Computed values

At the DFT-r2SCAN level, an O vacancy with 2 N in place of 2 O beside it near the interface of amorphous Al2O3 on bixbyite In2O3(001) (in the amorphous Al2O3, 0.1 Å away from interface 1) (remark: one site in one model; a metastable level in HSE06; includes a wider rearrangement of the stack; the same calculation in HSE06 missed its lab check) shows an ε(+2/+1) relative to the valence band maximum of bixbyite In2O3 of 0.87 eV and an ε(+1/0) relative to the valence band maximum of bixbyite In2O3 of 1.01 eV.